DFT results

| crystal | symmetry | system | method | remark | result |
|---|---|---|---|---|---|
| ordered Cd0.5Zn0.5S | No. 115 | - | AM05 | - | harmonic average of the effective mass of holes over crystal directions 0.342 m₀ |
| K4SbTaO6 | P3 | - | PBE | doubtful | harmonic average of the effective mass of holes over crystal directions 6.712 m₀ |
| ordered Sc0.4In0.2Al0.4N | No. 71 | - | LDA | doubtful | harmonic average of the effective mass of holes over crystal directions 0.507 m₀ |
| ordered Y3Sc0.5In0.5N4 | No. 10 | -0.5% (001) biaxial strain | optB88-vdW | - | harmonic average of the effective mass of holes over crystal directions 0.455 m₀; elastic strain energy 0.839 meV atom⁻¹; half-trace of the in-plane stress tensor (compression negative) -1.907 GPa |
| ordered Mg0.4Zn0.6O | No. 44 | - | r2SCAN | - | harmonic average of the effective mass of holes over crystal directions 1.242 m₀ |
| La4CuAlO8 | C2/m | +2.4% biaxial strain in the (010) plane | PBEsol | doubtful | harmonic average of the effective mass of holes over crystal directions 2.536 m₀ |
| CdMg4S5 | R3m | - | PW91 | - | harmonic average of the effective mass of holes over crystal directions 0.634 m₀ |
| MgZn5S4Te2 | No. 156 | +1.5% (0001) biaxial strain | PBEsol | doubtful: the gap is so narrow that the bands may be inverted | harmonic average of the effective mass of holes over crystal directions 0.358 m₀ |
| ordered ScGa0.5Al0.5O3 | No. 146 | - | PBEsol | doubtful | harmonic average of the effective mass of holes over crystal directions 1.062 m₀ |
| ordered CuIn0.5Al0.5O2 | No. 12 | - | PBE | doubtful | harmonic average of the effective mass of holes over crystal directions 3.385 m₀ |
| ordered Si0.5Ge0.5 | No. 11 | -1% (001) biaxial strain | GFN1-xTB (tight binding) | doubtful: the gap is so narrow that the bands may be inverted | harmonic average of the effective mass of holes over crystal directions 0.190 m₀ |
| NaOH | No. 160 | applied [0001]–[11-20] shear of +0.75% | AM05 | doubtful | harmonic average of the effective mass of holes over crystal directions 1.384 m₀ |